At the r2SCAN+rVV10 level, the reaction SiH4 → SiH3* + H* (opening one of the surface's Si-Si bonds) on Si(100)-2×1:H, with a single H on every dimer atom (1.18 nm² supercell) shows a Si-Si separation at the saddle point (bond formed in the reaction) of 3.02 angstrom, a d_TS(H–Si) of the bond formed in the reaction of 1.66 angstrom, a Si–H separation at the saddle point for the bond that breaks of 1.57 angstrom, a Si-Si distance at the transition state, for a bond that the reaction breaks of 3.34 angstrom, a lower bound on the imaginary frequency along the reaction coordinate at the transition state of 303 cm^-1 and a zero-point vibrational energy (ZPVE) correction to the transition-state energy vs separated reactants of -0.01 eV.